When La on Zr's site next to Nb on Zr's site in monoclinic ZrO2 (space group P21/c) (charge 0, atom: O with 1 Nb at 1.88 Å, 1 Zr at 2.20 Å and 1 La at 2.32 Å, 1.9 Å from the defect) is calculated with HSE06 ΔSCF on r2SCAN geometries (remark: such values missed their lab check), the core-level O 1s binding-energy shift (relative to the same site in the perfect crystal) is 0.18 eV and the core-level O 1s binding-energy shift (relative to the mean over O's sites in the perfect crystal) is -0.07 eV. When substitutional C on the B site paired with substitutional Be on the B site (C_{B}–Be_{B}) in h-boron nitride (space group P6_3/mmc) (at the measured lattice, charge -1, spin 1/2, about Cs symmetry, nucleus: N with 1 C at 1.40 Å and 2 B at 1.44 to 1.46 Å, 1.4 Å from the atom with the most spin) is calculated with HSE06, the isotropic ¹⁴N hyperfine coupling a is -7.23 MHz, the axial ¹⁴N hyperfine coupling b (A∥ = a + 2b) is 0.62 MHz, the quadrupole coupling eQVzz/h of ¹⁴N is 1.94 MHz, the field-gradient asymmetry η is 0.23, the net spin on the atom (in its Voronoi cell) is 0.017 electrons and the net s spin on the atom (in its PAW sphere) is -0.003 electrons. We ran harmonic transition-state theory on r2SCAN+rVV10//rev-vdW-DF2 on the reaction MoF5* → MoF4* + F* on Si-terminated Mo3Si(110) precovered with 17.7 Si per nm² (1.35 nm² cell) (remark: the same calculation in rev-vdW-DF2 missed its lab check on clean surfaces' barriers; the barrier may be too high, as the path starts above the reactants' lowest state; the surface itself rearranges; the search may have missed a lower arrangement of the layer; the barrier may be too low, as DFT didn't follow the whole path) and found that its log10 of the reaction probability per collision from the gas (300 °C) is 0.0. When a V_O–NH complex near the a-Al2O3/β-Ga2O3(-201) interface (1.1 Å into the β-Ga2O3 from interface 1) is calculated with HSE06 (remark: one site in one model; the passivant doesn't stay bonded at the defect; includes a wider rearrangement of the stack; not checked against measurements), the binding energy (positive if bound) relative to a free NH radical (charge +2 before and after) is 3.65 eV, the binding energy (positive if bound) relative to a free NH radical (charge +1 before and after) is 4.20 eV and the binding energy (positive if bound) relative to a free NH radical (Fermi level at the VBM of β-Ga2O3) is 3.65 eV. We ran r2SCAN with HSE06 band edges on Sb on C's site in Si2CN4 (space group Aea2) (with chemical potentials relative to the elements of 0 eV for Sb and 0 eV for C) (remark: the host itself is unstable; the chemical potentials are unsure; not converged with the cell's size; not checked against measurements) and found that its formation energy with Fermi level at valence band top (charge +1) is 3.27 eV, its formation energy with Fermi level at valence band top (charge -1) is 5.88 eV, its formation energy with Fermi level at valence band top (charge -2) is 10.84 eV and its formation energy with Fermi level in mid gap is 3.00 eV. We ran LDA on wurtzite GaN with Be on 25% of the cation sites and Zr on 25% of the cation sites (stress-free, one quasi-random Ga24Be12Zr12N48 cell) (remark: not checked against measurements) and found that its static permittivity perpendicular to c (at fixed strain) is 12.88 and its static permittivity along c (at fixed strain) is 19.81. When the reaction SiH3Cl* → SiH3* + Cl* on Ni-terminated δ-Ni2Si(100) (axes b < a < c) precovered with 5.7 Cl per nm² (1.05 nm² cell) is calculated with rev-vdW-DF2 (remark: this method missed its lab check on clean surfaces' barriers; the layer rearranges into a higher form than its reference, and a lower one may exist; the barrier may be too high, as the path starts above the reactants' lowest state), the activation barrier from the adsorbed reactant is 0.35 eV. When interstitial Co (Co_{i}) in 4H-silicon carbide (space group P6_3mc) (4H polytype, charge -1, atom: Si with 4 C at 1.88 to 1.95 Å and 1 Co at 2.22 Å, 2.2 Å from the defect) is calculated with r2SCAN, the Bader charge of Si (ground state) is 2.66 e and the change in the Bader charge of Si (from the perfect crystal) is -0.07 e.